First-principles data

formula  theory  remark  result
amorphous 69.3SiO2–13.1Al2O3–13.1P2O5–4.6B2O3 (mol%)  r²SCAN+rVV10  a learned potential made the glass  density (d) 2.300 g/cm^3; Young's modulus 61.4 GPa; mean coordination of the cations 3.96; average bond distance 1.618 angstrom; ΔEf -2.83 eV/atom
amorphous Ca68Zr20Zn12  r²SCAN  a learned potential made the glass  density (d) 2.524 g/cm^3; mean coordination number 12.1; average bond distance 3.650 angstrom; ΔEf 0.0813 eV/atom
amorphous Sb39Ge7Te54  r²SCAN+rVV10  a learned potential made the glass  density (d) 5.786 g/cm^3; Young's modulus 20.2 GPa; mean coordination number 2.70; average bond distance 2.862 angstrom; ΔEf 0.0223 eV/atom
Si0.94B0.06OxNy glass (N/(N+O) = 0.6)  r²SCAN+rVV10  a learned potential made the glass  density (d) 2.788 g/cm^3; Young's modulus 174 GPa; mean coordination of the cations 3.94; average bond distance 1.695 angstrom; ΔEf -1.70 eV/atom
Si0.415Al0.405Y0.18O1.707 glass  a learned potential  -  mass per unit volume 3.028 g/cm^3; number density 74.93 atoms/nm³; average cation CN 4.576
Ge20S46Te34 glass  r²SCAN+rVV10  a learned potential made the glass  density (d) 3.936 g/cm^3; Young's modulus 17.6 GPa; mean coordination number 2.44; average bond distance 2.396 angstrom; ΔEf -0.126 eV/atom
Si0.72Al0.28OxNy glass (N/(N+O) = 0.51)  r²SCAN+rVV10  a learned potential made the glass  density (d) 2.890 g/cm^3; Young's modulus 179 GPa; mean coordination of the cations 4.09; average bond distance 1.740 angstrom; ΔEf -1.98 eV/atom
As24Ge11.5Sb13Te51.5 glass  a learned potential  -  mass per unit volume 5.438 g/cm^3; number density 30.36 atoms/nm³; mean coordination number 2.812
amorphous Co50B32Ni18  r²SCAN  a learned potential made the glass  density (d) 7.988 g/cm^3; mean coordination number 11.8; average bond distance 2.332 angstrom; ΔEf -0.0383 eV/atom
Si0.68Al0.32OxNy glass (N/(N+O) = 0.15)  r²SCAN+rVV10  a learned potential made the glass  density (d) 2.621 g/cm^3; Young's modulus 106 GPa; mean coordination of the cations 4.08; average bond distance 1.699 angstrom; ΔEf -2.67 eV/atom
As24Ge11.5S53.5Sb11 glass  a learned potential  -  mass per unit volume 3.328 g/cm^3; number density 35.24 atoms/nm³; mean coordination number 2.597
Zr0.58Bi0.31Ti0.11O1.845 glass  r²SCAN+rVV10  a learned potential made the glass  density (d) 6.565 g/cm^3; Young's modulus 106 GPa; mean coordination of the cations 6.23; average bond distance 2.178 angstrom; ΔEf -2.98 eV/atom
Al8B12Co80 glass  r²SCAN  a learned potential made the glass  density (d) 8.043 g/cm^3; mean coordination number 12.3; average bond distance 2.454 angstrom; ΔEf 0.0146 eV/atom
P5Se46Te49 glass  r²SCAN+rVV10  a learned potential made the glass  density (d) 5.055 g/cm^3; Young's modulus 16.5 GPa; mean coordination number 2.18; average bond distance 2.589 angstrom; ΔEf 0.0906 eV/atom
Ta0.58Al0.34Si0.08O2.12 glass  r²SCAN+rVV10  a learned potential made the glass  density (d) 5.858 g/cm^3; Young's modulus 89.6 GPa; mean coordination of the cations 4.96; average bond distance 1.875 angstrom; ΔEf -3.06 eV/atom
La0.5Bi0.39Hf0.11O1.555 glass  r²SCAN+rVV10  a learned potential made the glass  density (d) 7.394 g/cm^3; Young's modulus 61.1 GPa; mean coordination of the cations 5.69; average bond distance 2.347 angstrom; ΔEf -2.77 eV/atom